Computed values

At the transition-state theory on optB88-vdW//r2SCAN+rVV10 level, the reaction C10H23OSi* + H* → C10H24OSi at a full inhibitor layer of (dimethylamino)dimethyl(octyl)silane (bound by SiMe2(nOct)(NMe2) + H* → SiC10H23* + C2H7N; 2.8 per nm²) on a-SiO2 (4.1 OH/nm²) (1.45 nm² surface unit cell) (remark: r2SCAN+rVV10 missed its lab check on layers' densities and losses; a higher saddle may lie on the way; an unconfirmed saddle; one patch of a glass that a learned potential made; the loss may only thin the layer; the slab has a lower form; with estimated vibrations) shows a log10 of the net rate per site in s⁻¹, ignoring competing reactions (150 °C) of -17.7, a log10 of the net rate per site in s⁻¹, ignoring competing reactions (250 °C) of -10.4, a log10 of the net rate per site in s⁻¹, ignoring competing reactions (350 °C) of -5.5 and a log10 of the net rate per site in s⁻¹, ignoring competing reactions (450 °C) of -2.0.
At the transition-state theory on r2SCAN+rVV10 level, the reaction [C4H10Si]H* + Ru(EtCp)2 → [C4H10Si]Ru(EtCp)* + EtCpH (Ru(EtCp)2 = bis(ethylcyclopentadienyl)ruthenium) at a full inhibitor layer of butylsilane (bound by SiH3(nBu) → SiC4H11* + ½ H2; 6.1 per nm²), less one molecule per cell, on bare Cu(111) (1.48 nm² cell, gas at 10 Pa) (remark: not checked against measurements; from a constrained structure, not a true saddle; its electronic state is in doubt; the final products' energy is unknown; with estimated vibrations) shows a log10 of the net rate per site in s⁻¹, ignoring competing reactions (150 °C) of -62.9, a log10 of the net rate per site in s⁻¹, ignoring competing reactions (250 °C) of -51.0 and a log10 of the net rate per site in s⁻¹, ignoring competing reactions (350 °C) of -42.9.
At the transition-state theory on r2SCAN+rVV10 level, the reaction O-H* + HfCp(NMe2)3 → O-Hf(C5H5)(NMe2)2* + HNMe2 (HfCp(NMe2)3 = (cyclopentadienyl)tris(dimethylamido)hafnium) at a full inhibitor layer of 1-octanethiol (bound by OctSH + OH* → C8H17S* + H2O; 4.2 per nm²) on a-HfO2 (6.7 OH/nm²) (supercell area 1.19 nm², p_gas = 10 Pa) (remark: not checked against measurements; from a constrained structure, not a true saddle; one patch of a glass that a learned potential made; the final products' energy is unknown; with estimated vibrations) shows a log10 of the net rate per site in s⁻¹, ignoring competing reactions (150 °C) of -149.3, a log10 of the net rate per site in s⁻¹, ignoring competing reactions (250 °C) of -122.2 and a log10 of the net rate per site in s⁻¹, ignoring competing reactions (350 °C) of -103.7.
According to transition-state theory on rev-vdW-DF2//r2SCAN+rVV10, the reaction Co(CO)3(NO) → O* + C3CoNO3* at a full inhibitor layer of butanethiol (bound by BuSH → C4H9S* + ½ H2; 5.6 per nm²) on bare TiN(100) (1.78 nm² cell, gas at 10 Pa) (remark: not checked against measurements; a higher saddle may lie on the way; an unconfirmed saddle; its electronic state is in doubt; the inhibitors move aside, over an unknown barrier; the reference layer relaxed to a lower form; with estimated vibrations) has a log10 of the net rate per site in s⁻¹, ignoring competing reactions (250 °C) of -28.3 and a log10 of the net rate per site in s⁻¹, ignoring competing reactions (350 °C) of -25.8.
At the transition-state theory on rev-vdW-DF2//r2SCAN+rVV10 level, the reaction Hf(MeCp)2Me2 → C14H19Hf* + H* (by C-H scission; Hf(MeCp)2Me2 = dimethylbis(methylcyclopentadienyl)hafnium) at a full inhibitor layer of (dimethylamino)trimethylsilane (bound by SiMe3(NMe2) → SiC5H14N* + ½ H2; 2.0 per nm²), less one molecule per cell, on bare W(110) (1.48 nm² cell, gas at 10 Pa) (remark: not checked against measurements; other bonds change too; with estimated vibrations) shows a log10 of the net rate per site in s⁻¹, ignoring competing reactions (150 °C) of 4.1, a log10 of the net rate per site in s⁻¹, ignoring competing reactions (250 °C) of 4.1 and a log10 of the net rate per site in s⁻¹, ignoring competing reactions (350 °C) of 4.0.
According to transition-state theory on HSE06-D3(BJ)//r2SCAN+rVV10, the reaction [C4H10O3P]H* + Hf(NMe2)4 → [C4H10O3P]Hf(NMe2)3* + HNMe2 (Hf(NMe2)4 = tetrakis(dimethylamido)hafnium) at a full inhibitor layer of butylphosphonic acid (bound by BuPO3H2 + OH* → PC4H10O3* + H2O; 4.5 per nm²), less one molecule per cell, on hydroxylated monoclinic ZrO2(-111), with 4.5 bridging OH per nm² (1.33 nm² cell, gas at 10 Pa) (remark: not checked against measurements; a chelated product may be lower; the reference layer relaxed to a lower form; the top may be a constrained point on the way into the layer; with estimated vibrations) has a log10 of the net rate per site in s⁻¹, ignoring competing reactions (150 °C) of 3.1, a log10 of the net rate per site in s⁻¹, ignoring competing reactions (250 °C) of 1.7 and a log10 of the net rate per site in s⁻¹, ignoring competing reactions (350 °C) of 0.8.
According to transition-state theory on HSE06-D3(BJ)//r2SCAN+rVV10, the reaction Mo(NMe2)3* + H2 → MoH(NMe2)2* + HNMe2 on Cu2O(100) with 5.6 bridging OH per nm² (a model of copper's native oxide), carrying the product of O-H* + Mo(NMe2)4 → O-Mo(NMe2)3* + HNMe2 (supercell area 1.43 nm², p_gas = 10 Pa) (remark: not checked against measurements; a structure isn't fully relaxed; its electronic state is in doubt) has a log10 of the net rate per site in s⁻¹, ignoring competing reactions (150 °C) of -11.6, a log10 of the net rate per site in s⁻¹, ignoring competing reactions (250 °C) of -9.0, a log10 of the net rate per site in s⁻¹, ignoring competing reactions (350 °C) of -7.2 and a log10 of the net rate per site in s⁻¹, ignoring competing reactions (450 °C) of -6.0.
According to transition-state theory on r2SCAN+rVV10, the reaction Ru(EtCp)2 → C14H17Ru* + H* (by C-H scission; Ru(EtCp)2 = bis(ethylcyclopentadienyl)ruthenium) at a full inhibitor layer of (dimethylamino)dimethyl(octyl)silane (bound by SiMe2(nOct)(NMe2) → SiC12H28N* + ½ H2; 1.9 per nm²) on Ru(0001) (clean surface) (supercell area 1.57 nm², p_gas = 10 Pa) (remark: not checked against measurements; assumes that the H is carried off; with estimated vibrations) has a log10 of the net rate per site in s⁻¹, ignoring competing reactions (150 °C) of -0.1, a log10 of the net rate per site in s⁻¹, ignoring competing reactions (250 °C) of -0.4 and a log10 of the net rate per site in s⁻¹, ignoring competing reactions (350 °C) of -0.5.
According to transition-state theory on ωB97M-V//r2SCAN+rVV10, the reaction N-H* + Hf(NMe2)4 → N-Hf(NMe2)3* + HNMe2 (Hf(NMe2)4 = tetrakis(dimethylamido)hafnium) at a full inhibitor layer of octylphosphonic acid (bound by OctPO3H2 + NH2* → PC8H18O3* + NH3; 4.3 per nm²), less one molecule per cell, on amorphous Si3N4 film surface with NH2 and NH site densities of 4.3 and 4.3 nm⁻², respectively (supercell area 1.16 nm², p_gas = 10 Pa) (remark: not checked against measurements; from a constrained structure, not a true saddle; its edge-sharing tetrahedra may be unusually reactive; one patch of a glass that a learned potential made; the final products' energy is unknown; the reference layer relaxed to a lower form; the slab has a lower form; with estimated vibrations) has a log10 of the net rate per site in s⁻¹, ignoring competing reactions (150 °C) of -55.5, a log10 of the net rate per site in s⁻¹, ignoring competing reactions (250 °C) of -46.2 and a log10 of the net rate per site in s⁻¹, ignoring competing reactions (350 °C) of -39.8.
At the transition-state theory on HSE06-D3(BJ)//r2SCAN+rVV10 level, the reaction Ru(tmm)(CO)3 → Ru(tmm)(CO)2* + CO (Ru(tmm)(CO)3 = tricarbonyl(trimethylenemethane)ruthenium) at a full inhibitor layer of butanethiol (bound by BuSH + OH* → C4H9S* + H2O; 5.7 per nm²), less one molecule per cell, on OH-covered wurtzite CoO(0001) (5.7 bridging OH/nm²) as a model for the native oxide on Co (supercell area 1.40 nm², p_gas = 10 Pa) (remark: not checked against measurements; a higher saddle may lie on the way; other bonds change too; with estimated vibrations) shows a log10 of the net rate per site in s⁻¹, ignoring competing reactions (150 °C) of -35.9, a log10 of the net rate per site in s⁻¹, ignoring competing reactions (250 °C) of -29.2 and a log10 of the net rate per site in s⁻¹, ignoring competing reactions (350 °C) of -24.6.